Q: What does r2SCAN+rVV10 give for S2 W1 in P6$_3$/mmc (2H polytype, in tension along [2-1-10], other stresses relaxed) (remark: the structure may change to another form before the highest stress)?
A: The shortest W-S distance (among the unstrained crystal's neighbours, at the highest stress) is 2.34 Å and the longest W-S distance (among the unstrained crystal's neighbours, at the highest stress) is 2.53 Å.